First-principles data

Calculations on O'3-NaNiO₂ with r2SCAN meta-GGA (remark: the magnetic order is undecided) yield a net moment of 0.2 μB/atom.
With r2SCAN meta-GGA, we obtain for monoclinic gold indium hafnium oxide (AuInHfO₅) (C2/m) an energy of formation of -1.9 eV/atom.
With r2SCAN meta-GGA, we obtain for monoclinic GaAlO3 (C2/m) a density of 4.80 g/cm³ and a cohesive energy of 5.66 eV/atom.
Calculations on cubic titanium manganese cobalt silicide (TiMn₄Co₈Si₃) (Pm3̄m) with r2SCAN meta-GGA yield a calculated band gap of 0.0 eV.
Calculations on orthorhombic tin molybdenum oxide (SnMo₂O₇) (Pnna) with r²SCAN+rVV10 yield a largest atomic moment of 0.09 μB, a magnetisation of 0.03 T and a size of the spin polarisation at Fermi level of 32 %.
With r2SCAN meta-GGA, we obtain for Ir2O3 (Pmn21) a volume of 11 Å³/atom.
Calculations on monoclinic Cu₆B₁₂O₂₅ (2 0 1̄) (C2) with r2SCAN meta-GGA yield a surface energy of 0.9 J/m2.
Calculations on vaterite-type LuBO₃ (C2/c) with DD-r²SCANH with spin-orbit coupling yield an excess of the least direct gap over the band gap by DD-r2SCANH of 0.08 eV.
Calculations on tetragonal intermetallic Mn₄Fe₅ (I4/mmm) with r2SCAN meta-GGA yield a volume of 13 Å³/atom.
With r2SCAN meta-GGA, we obtain for monoclinic iridium vanadium oxide (IrV₂O₆) (C2/m) a calculated band gap of 0.0 eV.
With r2SCAN meta-GGA, we obtain for tetragonal Ge (I4/mmm) an energy of formation of 0.1 eV/atom.
Calculations on tetragonal intermetallic Fe₃Ni (3 1 1) (P4/mmm) with r2SCAN meta-GGA yield a surface energy of 2.5 J/m2.